LiNbFeSn (space group F-43m), +0.5% biaxial strain in the (001) plane by PET-OMat-S (machine-learned potential) → E(ε) − E(0) 0.578 meV atom⁻¹, mean in-plane stress (negative in compression) 1.257 GPa
MnIrCoAl (space group P4/nmm), +0.8% uniaxial strain along [001] by rVV10 → E(ε) − E(0) 0.339 meV atom⁻¹, σ_uniaxial (tensile > 0) 1.189 GPa
Nb5MoSn2 (space group P-4m2), -2% biaxial strain in the (001) plane by PET-OMat-S (machine-learned potential) → E(ε) − E(0) 13.79 meV atom⁻¹, mean in-plane stress (negative in compression) -6.605 GPa
BaOsGeO6 (space group P312), +2.4% shear strain between [1-100] and [11-20] by DFT-r2SCAN → E(ε) − E(0) 1.442 meV atom⁻¹, τ_shear 1.336 GPa
chalcopyrite CdSiAs2 (space group I-42d), -2.25% biaxial strain in the (100) plane, other dimensions held by PET-OMat-S (machine-learned potential) → E(ε) − E(0) 10.65 meV atom⁻¹, mean in-plane stress (negative in compression) -3.225 GPa
Mg2BeZn2Te5 (space group I-4m2), -2.4% uniaxial strain along [110] by MS0 → E(ε) − E(0) 1.816 meV atom⁻¹, σ_uniaxial (tensile > 0) -0.957 GPa
ScCoZn (space group Imma), +2% biaxial strain parallel to (100) by SevenNet-0 (machine-learned potential) → E(ε) − E(0) 5.154 meV atom⁻¹, mean in-plane stress (negative in compression) 2.713 GPa
Ge2SeTe (space group Cm), +1.5% biaxial strain in the (001) plane by DFT-r2SCAN → E(ε) − E(0) 1.658 meV atom⁻¹, mean in-plane stress (negative in compression) 0.721 GPa
wurtzite aluminum arsenide, -1% [0001] uniaxial strain by PET-MAD-S 1.6 (machine-learned potential) → E(ε) − E(0) 1.045 meV atom⁻¹, σ_uniaxial (tensile > 0) -1.417 GPa
Y3InS6 (space group Cmc21), -1.5% uniaxial strain along [100] by SevenNet-0 (machine-learned potential) → E(ε) − E(0) 1.534 meV atom⁻¹, σ_uniaxial (tensile > 0) -1.369 GPa
lanthanum arsenate (space group I4_1/amd), -2% biaxial strain parallel to (001) by DFT-PBEsol (remark: doubtful: two programs disagree under PBEsol) → E(ε) − E(0) 7.484 meV atom⁻¹
α-V2O5 (space group Pmmn), +0.75% shear strain between [010] and [001] by DFT-PBEsol → E(ε) − E(0) 0.076 meV atom⁻¹, τ_shear 0.241 GPa